Simulation summary

ZrRuZnIn in F-43m / HSE / N(E) within ~0.2 eV of EF: 0.726 states/eV per atom / average band velocity magnitude at EF: 3.674 10⁵ m/s
HfPtSe2Te2 in C2/m / r2SCAN+rVV10 / N(E) within ~0.4 eV of EF: 0.187 states/eV per atom